Compound & Symmetry & Theory & Remark & Result \\
\hline
Ce2ZnSb4 & P-4m2 & r2SCAN & - & largest atomic moment 0.96 μB; magnetisation 0.00 T; size of the spin polarisation at Fermi level 0.00 %; lead of parallel spins over the best other order -12 meV per magnetic atom \\
Mg$_2$MnGa$_6$ & R-3m, no. 166 & r2SCAN & - & largest atomic moment 2.87 μB; magnetisation 0.00 T; size of the spin polarisation at Fermi level 0.00 %; lead of parallel spins over the best other order -66 meV per magnetic atom \\
LiY$_{12}$Co$_6$ & Im-3, no. 204 & r2SCAN & the magnetic order is undecided & largest atomic moment 0.90 μB; magnetisation 0.00 T; size of the spin polarisation at Fermi level 23 %; lead of parallel spins over the best other order 4 meV per magnetic atom \\
CrP$_2$O$_7$ & P2$_1$, no. 4 & r²SCAN+U & - & largest atomic moment 1.76 μB; magnetisation 0.19 T; lead of parallel spins over the best other order 4 meV per magnetic atom \\